r²SCAN gives tetragonal Y5Mg4Ga (P4/mmm) a D(E_F) of 0.72 per eV per atom.
r2SCAN + spin-orbit coupling predicts that HgCdSe2 (Cm) has a valence-band spin-splitting energy of 0.00 meV, a valence-band linear Rashba/Dresselhaus spin-splitting coefficient of 0.65 eV Å, a conduction-band spin splitting Δ_c of 7 meV and a CB spin-splitting coefficient α of 0.96 eV Å.
r2SCAN+rVV10 gives triclinic C18H20N2NiO4 (P-1) a n(C 2p) per atom summed over filled states of 2.8, a VBM-referenced center of mass of the occupied C 2p partial DOS of -5.57 eV, a n(O 2p) per atom summed over filled states of 4.5 and a VBM-referenced center of mass of the occupied O 2p partial DOS of -5.45 eV.
r²SCAN predicts that orthorhombic YScRh2Ga4 (Amm2) has a D(E_F) of 0.60 per eV per atom.